Calculated properties

hafnium palladium silicide (HfPdSi) (Pnma, No. 62), r2SCAN structure, axes b < a < c by LAK (remark: its Fermi surface is small, so slight doping could change this greatly) => a-axis ρ₀λ figure of merit in the constant-mean-free-path approximation 179 ×10⁻¹⁶ Ω m², b-axis ρ₀λ figure of merit in the constant-mean-free-path approximation 124 ×10⁻¹⁶ Ω m², ρλ along the c axis at constant λ 234 ×10⁻¹⁶ Ω m², resistivity scaling figure of merit ρλ (constant-λ approximation, from orientation-averaged σ) 168 ×10⁻¹⁶ Ω m²
prereaction complex for the ligand exchange IrF6(g) + AlCl3(g) → IrClF5(g) + AlCl2F(g), quartet by r²SCAN-D4//ωB97X-D3(BJ) (remark: not checked against measurements; strong spin-orbit coupling is left out) => H(298 K) − ΣH(free reactants, 298 K) -68.9 kJ/mol
freestanding ZrO2 membrane with (100) faces and 8 cation layers, derived from the tetragonal P42/nmc polymorph, indexed on a 3.6 × 3.6 × 5.2 Å cell, with 1 HCl taken up on each face per 37 Å² cell by PBEsol on r²SCAN+rVV10 geometries (remark: not checked against measurements; rough, as the bare film leaves this phase) => ΔE per adsorbed HCl with respect to the clean film (negative when adsorption is favored) -1.626 eV
gaseous Ir(Me-amd)2, name: bis(N,N'-dimethylacetamidinato)iridium by B2GP-PLYP-D3(BJ)//ωB97X-D3(BJ) (remark: not checked against measurements; a ground state's spin is unsure) => adiabatic ionisation potential (AIP) 5.64 eV
formation of MoN* and Br* from MoNBr* on the Mo/N-terminated β-Mo2N(001) slab by optB88-vdW//rev-vdW-DF2 (remark: the same calculation in rev-vdW-DF2 missed its lab check; the saddle has no imaginary mode on a rigid slab) => Ea from the adsorbed reactant 0.65 eV
monoclinic HfO2 (P21/c), Al on Hf's site next to interstitial H, charge +1, spin 1/2, about C1 symmetry, nucleus: O with 3 Hf at 2.05 to 2.15 Å, 2.61 Å from the atom with the most spin by r²SCAN on HSE06 geometries (remark: a lower, rearranged state exists) => site spin magnetisation (Voronoi-cell integration) 0.104 electrons
amorphous SiCN:H with a hydrogen content of 21 at.% (simulation cell Si46N32C26H28), one NH3 molecule, at one cell's bottleneck, in a ring of 8 Si, 3 C and 5 N atoms, centred 1.33 Å from the nearest atom of the undisturbed glass, closest contact H to H 1.70 Å by rev-vdW-DF2 on r²SCAN+rVV10 geometries (remark: not checked against measurements; the glass is a bond-switching model; bonds of the glass change; for the intact gas, which may also react with the glass; counted from a lower form of the glass; a lower path may be missing) => overall permeation barrier along the optimal minimum-energy path (MEP) through the glass, referenced to the isolated gas species 2.55 eV, diffusion barrier (highest point on the lowest-barrier path through the glass, relative to the lowest-energy site) 3.09 eV
one Mn atom on defect-free freestanding single-layer 1T-HfS2 by r²SCAN+rVV10 (remark: not checked against measurements) => ΔE‡ for passage through the sheet, relative to the landing site 3.03 eV
gaseous MoCl3(OiPr), name: trichloro(isopropoxo)molybdenum by ωB97M-V//ωB97X-D3(BJ) => ΔE for cation relaxation from the neutral equilibrium structure -0.41 eV, E(anion//anion) − E(anion//neutral) -0.98 eV
hydroxylated rutile SnO2 (110) surface with terminal and bridging OH densities of 4.7 and 4.7 nm⁻² respectively, reaction OH* + MeSO3H → O3SMe* + H2O (surface group's replacement), 1.29 nm² cell by r²SCAN+rVV10 (remark: not checked against measurements; sensitive to the slab's thickness) => adsorption energy before reaction (negative if bound) -0.90 eV, energy of reaction between isolated reactants and isolated products -0.60 eV, reaction energy at the most stable site found, from separated reactants to separated products -0.71 eV, pre-desorption reaction energy, from separated reactants to adsorbed products -1.26 eV, E_des of the gaseous product 0.66 eV
molybdenum (Mo) (Im-3m, No. 229), complex of two aluminum atoms replacing two molybdenum atoms, 108-site supercell by PBEsol on rescaled r²SCAN geometries (remark: not checked against measurements; may not be converged with the k-mesh; only an order of magnitude, with no vibrational entropy) => log₁₀ K_pair at 100 °C (dilute-limit equilibrium ratio of pair concentration to the product of isolated-solute concentrations, all per host atom) 1.5, log₁₀ K_pair at 400 °C (dilute-limit equilibrium ratio of pair concentration to the product of isolated-solute concentrations, all per host atom) 1.3
amorphous phase of In-Ga-Zn-O with 5:1:3 cation stoichiometry, In atom (bonded to 6 O; 3.74 Å from the defect) at an O vacancy (charge +2; the missing O was bonded to 4 In; nearest metals In at 2.1 Å, In at 2.4 Å, In at 2.5 Å, In at 2.6 Å and Zn at 3.7 Å) by LAK on r²SCAN geometries (remark: such values missed their lab check, which had only other elements; a learned potential made the glass) => nuclear quadrupole interaction constant C_Q(¹¹⁵In) -72 MHz